InGaZnO4 in the amorphous phase, Ga atom (bonded to 4 O; 3.34 Å from the defect) at interstitial H (charge -1; as H on metal; nearest metals In at 1.9 Å, In at 2.0 Å, Ga at 3.2 Å, Ga at 3.3 Å and Ga at 3.4 Å) by r2SCAN (remark: not checked against measurements; a learned potential made the glass; usually not the lowest form at this charge; includes a lasting rearrangement of the glass; without the cell's charged background, about 0.2 eV higher per unit of positive charge; with the core hole its sign may differ) => Ga 1s XPS binding energy shift (initial-state approximation) referenced to the mean of all Ga sites in the defect-free film -0.27 eV, initial-state contribution to the Ga 1s binding energy shift, referenced to the same atom with no defect present -0.15 eV
amorphous In-Ga-Zn-O (In:Ga:Zn = 1:3:2), Ga atom (with a share of the trapped electrons; neighbours O at 1.89, 1.91, 2.04 and 2.10 Å; nearest metal Ga at 2.45 Å; 2.42 Å from the defect) at interstitial H (charge -1; as a hydroxyl; nearest metals Ga at 2.4 Å, Zn at 2.7 Å, Ga at 2.9 Å, In at 3.1 Å and In at 3.2 Å) by r2SCAN (remark: not checked against measurements; a learned potential made the glass; metals trap two of the electrons, and in HSE06 such forms are almost never as stable as charge +1; includes a lasting rearrangement of the glass; without the cell's charged background, about 0.2 eV higher per unit of positive charge; with the core hole its sign may differ) => Ga 1s XPS binding energy shift (initial-state approximation) referenced to the mean of all Ga sites in the defect-free film 0.07 eV, initial-state contribution to the Ga 1s binding energy shift, referenced to the same atom with no defect present -0.10 eV
amorphous In-Ga-Zn-O (In:Ga:Zn = 2:2:1), Ga atom (bonded to 4 O; 2.73 Å from the defect) at interstitial H (charge -1; as H on metal; nearest metals In at 1.9 Å, In at 2.0 Å, Zn at 2.5 Å, Ga at 2.7 Å and Zn at 3.1 Å) by r2SCAN (remark: not checked against measurements; a learned potential made the glass; usually not the lowest form at this charge; includes a lasting rearrangement of the glass; without the cell's charged background, about 0.2 eV higher per unit of positive charge; with the core hole its sign may differ) => Ga 1s XPS binding energy shift (initial-state approximation) referenced to the mean of all Ga sites in the defect-free film 0.26 eV, initial-state contribution to the Ga 1s binding energy shift, referenced to the same atom with no defect present 0.14 eV
amorphous In-Ga-Zn oxide (In:Ga:Zn = 1:1:4), Ga atom (bonded to 4 O; 3.38 Å from the defect) at an O vacancy holding one H (charge -1; as H on metal; the missing O was bonded to 2 Ga and 1 Zn; nearest metals Ga at 1.8 Å, Zn at 1.9 Å, Ga at 2.7 Å, Ga at 3.1 Å and Ga at 3.4 Å) by r2SCAN (remark: not checked against measurements; a learned potential made the glass; it may ionize in a larger cell; metals trap two of the electrons, and in HSE06 such forms are almost never as stable as charge +1; without the cell's charged background, about 0.2 eV higher per unit of positive charge; with the core hole its sign may differ) => Ga 1s XPS binding energy shift (initial-state approximation) referenced to the mean of all Ga sites in the defect-free film 0.32 eV, initial-state contribution to the Ga 1s binding energy shift, referenced to the same atom with no defect present -0.02 eV
amorphous In-Ga-Zn oxide (In:Ga:Zn = 3:1:2), Ga atom (neighbours O at 1.87, 1.92, 1.93, 1.95 and 2.00 Å; nearest metal In at 2.97 Å), defect-free, quenched sample 6 by r2SCAN (remark: not checked against measurements; a learned potential made the glass) => Ga 1s XPS binding energy shift (initial-state approximation) referenced to the mean of all Ga sites in the defect-free film -0.07 eV
amorphous In-Ga-Zn-O (In:Ga:Zn = 2:1:1), Ga atom (neighbours O at 1.84, 1.88, 1.88 and 1.93 Å; nearest metal In at 3.16 Å), quenched structure 6, no defects by r2SCAN (remark: not checked against measurements; a learned potential made the glass) => Ga 1s XPS binding energy shift (initial-state approximation) referenced to the mean of all Ga sites in the defect-free film 0.13 eV
amorphous In-Ga-O with In:Ga = 3:1, Ga atom (bonded to 4 O; 3.20 Å from the defect) at interstitial H (charge -1; as a hydroxyl; nearest metals In at 2.6 Å, In at 2.6 Å, In at 3.2 Å, Ga at 3.2 Å and In at 3.3 Å) by r2SCAN (remark: not checked against measurements; a learned potential made the glass; it may ionize in a larger cell; metals trap two of the electrons, and in HSE06 such forms are almost never as stable as charge +1; without the cell's charged background, about 0.2 eV higher per unit of positive charge; with the core hole its sign may differ) => Ga 1s XPS binding energy shift (initial-state approximation) referenced to the mean of all Ga sites in the defect-free film -0.17 eV, initial-state contribution to the Ga 1s binding energy shift, referenced to the same atom with no defect present 0.10 eV
amorphous Ga2O3, Ga atom (bonded to 5 O; 3.72 Å from the defect) at interstitial H (charge -1; as a hydroxyl; nearest metals Ga at 2.4 Å, Ga at 2.6 Å, Ga at 2.7 Å, Ga at 2.8 Å and Ga at 2.9 Å) by r2SCAN (remark: not checked against measurements; a learned potential made the glass; metals trap two of the electrons, and in HSE06 such forms are almost never as stable as charge +1; includes a lasting rearrangement of the glass; without the cell's charged background, about 0.2 eV higher per unit of positive charge; with the core hole its sign may differ) => Ga 1s XPS binding energy shift (initial-state approximation) referenced to the mean of all Ga sites in the defect-free film -0.23 eV, initial-state contribution to the Ga 1s binding energy shift, referenced to the same atom with no defect present -0.03 eV